Computed values

* Fr$_{2}$CaH$_{4}$ (I4/mmm): r2SCAN one-dimensional rms displacement of Fr atoms at 298 K 0.155 Å, one-dimensional rms displacement of Ca atoms at 298 K 0.124 Å, one-dimensional rms displacement of H atoms at 298 K 0.203 Å
* YTa3O9 (P21/m): HSE06 electronic part of the relative permittivity (ε$_{el}$) 4.52, real part of the refractive index 2.13, birefringence Δn 0.094, reflectance R (hν < E$_{g}$) 0.130, electronic polarizability 20.7 Å³ per formula unit
* ZnAlON (Pmc2$_{1}$), CB electrons: HSE06 with spin–orbit coupling Seebeck coefficient α for a doping density of 1e+18/cm³ at 900 K -477 μV K⁻¹, Seebeck coefficient α for a doping density of 1e+19/cm³ at 900 K -282 μV K⁻¹, Seebeck coefficient α for a doping density of 1e+20/cm³ at 900 K -113 μV K⁻¹
* CsH5P2O6 (C2/c), electrons: HSE06 with spin–orbit coupling Seebeck coefficient α for a doping density of 1e+18/cm³ at 600 K -675 μV K⁻¹, Seebeck coefficient α for a doping density of 1e+19/cm³ at 600 K -477 μV K⁻¹, Seebeck coefficient α for a doping density of 1e+20/cm³ at 600 K -283 μV K⁻¹, Seebeck coefficient α for a doping density of 1e+21/cm³ at 600 K -109 μV K⁻¹
* SrAgNiF$_{6}$ (P2$_{1}$/c): r²SCAN+U c$_{v}$ at 298 K 0.539 kJ/(kg K)
* RbPrTe$_{4}$ (P4/nbm), absolute temperature 300 K: r²SCAN+rVV10 lattice contribution to the thermal conductivity parallel to a 1.6 W/(m K), b-axis lattice thermal conductivity 1.6 W/(m K), κ$_{lat}$ (c axis) 0.60 W/(m K)
* In2Sn2O7 (Fd-3m): r2SCAN (remark: without LO-TO splitting) ω$_{max}$(Γ) 783 1/cm
* AlSbO$_{4}$ (Cmmm), CB electrons: HSE06 with spin–orbit coupling Seebeck coefficient α for a doping density of 1e+18/cm³ at 600 K -437 μV K⁻¹, Seebeck coefficient α for a doping density of 1e+19/cm³ at 600 K -244 μV K⁻¹, Seebeck coefficient α for a doping density of 1e+20/cm³ at 600 K -88 μV K⁻¹
* LaScTeO6 (P-31c), holes: r²SCAN with spin–orbit coupling max. power factor/τ (T = 300 K) 11 ×10¹⁰ W/(m K² s), max. power factor/τ (T = 600 K) 16 ×10¹⁰ W/(m K² s), max. power factor/τ (T = 900 K) 17 ×10¹⁰ W/(m K² s)
* Cu$_{2}$MgSiSe$_{4}$ (Pmn2$_{1}$): r2SCAN (remark: signs depend on the cell's orientation) Pockels tensor component r$_{33}$ -1.46 pm/V, Pockels tensor component r$_{23}$ 0.82 pm/V, Pockels tensor component r$_{42}$ 0.59 pm/V, Pockels tensor component r$_{13}$ -0.14 pm/V, Pockels tensor component r$_{51}$ 0.11 pm/V
* BaMgSi (Pnma), positive charge carriers (holes): HSE06 with spin–orbit coupling max. power factor/τ (T = 300 K) 17 ×10¹⁰ W/(m K² s), max. power factor/τ (T = 600 K) 36 ×10¹⁰ W/(m K² s), max. power factor/τ (T = 900 K) 54 ×10¹⁰ W/(m K² s)
* Ba$_{5}$Ru$_{2}$O$_{9}$Cl$_{2}$ (P6$_{3}$/mmc): r2SCAN average self-force constant of Ba 93 N/m, average self-force constant of Ru 581 N/m, average self-force constant of O 169 N/m, average self-force constant of Cl 30 N/m
* BaZnB$_{2}$O$_{5}$ (C2), CB electrons: HSE06 with spin–orbit coupling max. power factor/τ (T = 300 K) 3.0 ×10¹⁰ W/(m K² s), max. power factor/τ (T = 600 K) 8.3 ×10¹⁰ W/(m K² s), max. power factor/τ (T = 900 K) 15 ×10¹⁰ W/(m K² s)
* Mn$_{2}$Au (I4/mmm): PBEsol 300 K current-weighted mean free path of conduction electrons 10 nm, magnitude of the current spin polarization 0.0 %
* stibivanite (VSb$_{2}$O$_{5}$) (C2/c): r²SCAN+U and HSE06 electronic part of the relative permittivity (ε$_{el}$) 4.30, ionic dielectric constant 5.96, real part of the refractive index 2.07, birefringence Δn 0.111, reflectance R (hν < E$_{g}$) 0.122, electronic polarizability 15.2 Å³ per formula unit
* Ba$_{2}$SrS$_{3}$ (P$\bar{3}$m1), positive charge carriers (holes): r²SCAN with spin–orbit coupling Seebeck coefficient α for a doping density of 1e+18/cm³ at 600 K 711 μV K⁻¹, Seebeck coefficient α for a doping density of 1e+19/cm³ at 600 K 513 μV K⁻¹, Seebeck coefficient α for a doping density of 1e+20/cm³ at 600 K 321 μV K⁻¹, Seebeck coefficient α for a doping density of 1e+21/cm³ at 600 K 162 μV K⁻¹
* InSiTe$_{3}$ (P$\bar{3}$1m): r²SCAN with spin–orbit coupling (remark: The undoped crystal's own electrons and holes change the coefficient by 10 μV/K or more up to 10¹⁸ per cm³ at 600 K and up to 10¹⁹ at 900 K, and the second set's often at heavier doping and lower temperature too. Those values, of which some even have their sign reversed, hang on the gap, and on giving electrons and holes the same relaxation time. r2SCAN usually makes a gap too narrow. HSE06 gives these bands a gap of 0.81 eV) a-axis electrical conductivity per relaxation time σ/τ of the undoped material at 300 K 4.4e-05 ×10¹⁸ per Ω m s, a-axis electrical conductivity per relaxation time σ/τ of the undoped material at 600 K 0.029 ×10¹⁸ per Ω m s, a-axis electrical conductivity per relaxation time σ/τ of the undoped material at 900 K 0.36 ×10¹⁸ per Ω m s, relaxation-time-normalized electrical conductivity of the undoped crystal parallel to the c axis at 300 K 2.6e-05 ×10¹⁸ per Ω m s, relaxation-time-normalized electrical conductivity of the undoped crystal parallel to the c axis at 600 K 0.022 ×10¹⁸ per Ω m s, relaxation-time-normalized electrical conductivity of the undoped crystal parallel to the c axis at 900 K 0.32 ×10¹⁸ per Ω m s
* BaAg$_{2}$SiSe$_{4}$ (I222): r²SCAN and r²SCAN+rVV10 n$_{a}$ 2.672, refractive index n$_{b}$ (E ∥ b) 2.584, refractive index n$_{c}$ (E ∥ c) 2.452
* CoGaGe (P4/nmm): r2SCAN one-dimensional rms displacement of Co atoms at 298 K 0.072 Å, one-dimensional rms displacement of Ga atoms at 298 K 0.076 Å, one-dimensional rms displacement of Ge atoms at 298 K 0.070 Å
* NaLi$_{2}$LaP$_{2}$ (P$\bar{3}$m1), absolute temperature 600 K: r2SCAN lattice contribution to the thermal conductivity parallel to a 1.7 W/(m K), b-axis lattice thermal conductivity 1.7 W/(m K), κ$_{lat}$ (c axis) 0.94 W/(m K)
* BaSrAgSb (F-43m), at 300 K: r²SCAN+rVV10 force from third-order IFCs as % of that from second-order IFCs at classical thermal displacements 24, percentage of the inverse lifetime of heat-carrying phonons due to four-phonon collisions 14, coherences' conductivity κ$_{C}$ as a percentage of total lattice thermal conductivity 10
* MnTiV$_{2}$O$_{6}$ (P1): r²SCAN+U (remark: without LO-TO splitting) ω$_{max}$(Γ) 658 1/cm
* CaSc2Te4 (P2/m), at 600 K: r²SCAN+rVV10 median speed of heat-carrying phonons along the lowest-κ direction 1.1 km s⁻¹, median relaxation time τ of the heat carriers in the most thermally resistive direction 9.1 ps
* SbO$_{2}$ (Pnna), positive charge carriers (holes): HSE06 with spin–orbit coupling Seebeck coefficient α for a doping density of 1e+18/cm³ at 300 K 673 μV K⁻¹, Seebeck coefficient α for a doping density of 1e+19/cm³ at 300 K 475 μV K⁻¹, Seebeck coefficient α for a doping density of 1e+20/cm³ at 300 K 277 μV K⁻¹, Seebeck coefficient α for a doping density of 1e+21/cm³ at 300 K 93 μV K⁻¹